Calculations on low-temperature argyrodite Cu₈GeS₆ with r²SCAN+rVV10 yield a mass density of 5.52 g cm⁻³, an energy relative to the most stable decomposition products of 69 meV atom⁻¹ and a cohesive energy per atom of 3.95 eV/atom. In experiments on it, the density is 5.24 g/cm³ (α, experimental density). Calculations on La5Si3 (C2/m) with DFT (r2SCAN) yield a G of 24 GPa and an elastic modulus of 63 GPa. Calculations on manganese(II) phosphate(104̄) (P2₁/c) with r²SCAN+rVV10 yield a surface formation energy of 0.74 J/m². With DFT (r2SCAN), we obtain for S₃Sc₂Y (P3̄m1) a G of 55 GPa and an elastic modulus of 141 GPa. Calculations on Ag₄InMg₃(011̄8) (R3̄m) with DFT (r2SCAN) (remark: on (01−18), next to Ag and Mg) yield a H₂ dissociation barrier starting from the gas-phase molecule at the r2SCAN level of 0.772 eV and a r2SCAN transition-state energy for H₂ dissociation of 0.77 eV. With r²SCANh, we obtain for C₁₅Mg₃₂Sn (Im3̄m) a net magnetization of 0.00 μB per atom. Calculations on BaNa₂Si₄ (Ima2) with hybrid DFT (HSE06) yield a theoretical Eg of 1.56 eV. With hybrid DFT (HSE06), we obtain for β1-F₆K₂Th a theoretical smallest direct gap of 9.05 eV and a theoretical Eg (with SOC) of 8.86 eV. With r²SCAN, with faces that a learned potential relaxed and DFT didn't, we obtain for LaPO4 (P21/c) a 5 nm particle formation energy from slabs optimized with a machine learning potential rather than DFT of -3.200 eV/atom. With RPA on RPBE's orbitals, for r²SCAN+rVV10's lowest face, we obtain for Hf₃Mg₅ (P6̄m2) an E_surf (RPA) of 0.79 J/m². With G0W0 from r²SCAN (with r²SCAN's spin-orbit coupling added), we obtain for CsGeVS5 (P-1) a theoretical minimum direct band gap (G0W0+SOC) of 1.93 eV and a theoretical G0W0+SOC direct–fundamental gap difference of 0.01 eV. Calculations on Mg3Cd2Te5 (R3m) with r²SCAN+rVV10 yield a bulk modulus B of 40 GPa. With DFT (r2SCAN), we obtain for Al₈Be₇N₂₄NiSi₈ (P1) a theoretical Eg of 1.42 eV. With r²SCAN+D4, we obtain for BrHoSe (Pmmn) (remark: 4f moments left out) a net magnetization of 0.00 μB per atom. With DFT (r2SCAN), we obtain for Cd₇Nd₂ (P3̄m1) (remark: 4f moments left out) a net magnetization of 0.00 μB per atom. Calculations on Ga₄O₈Ti (C2/m) with hybrid DFT (HSE06) yield an atomic volume of 11.2 Å³ per atom. Calculations on AgCuGe₂Li₄(101̄4) (R3̄m) with r²SCAN+rVV10 yield a surface formation energy of 0.86 J/m². Calculations on GePtSb (P2/m) with DFT (r2SCAN) yield a G of 41 GPa and an elastic modulus of 110 GPa. Calculations on Hf₁₅RuSi₁₆ (Cm) with DFT (r2SCAN) yield an E_form of -0.79 eV/atom. With DFT (r2SCAN), we obtain for a neutral vacant O site in Bi₂₄O₄₁V₂ (P222) (O-rich) a ΔEf of 2.94 eV. Calculations on the (001) surface of Ruddlesden-Popper Ba2ZrO4 (I4/mmm) (sites: 1) with the study of adsorption in the RPA (on RPBE's orbitals and r²SCAN's structures) yield a RPA adsorption energy of F of 0.80 eV. Calculations on a neutral Te vacancy in In2SnTe (I-42d) with r²SCAN+rVV10 yield a change in total supercell magnetisation on introducing a vacancy of 0.00 μB. Calculations on the (21-30) surface of hexagonal diamond Si (P63/mmc) with DFT (r2SCAN) yield an ionisation energy of 5.14 eV. Experimentally, Si (Fd-3m) has an ionisation energy of 5.1 eV (photoemission threshold). With DFT-PBEsol, we obtain for Cr5Si3 (I4/mcm) a G of 146 GPa and an elastic modulus of 365 GPa.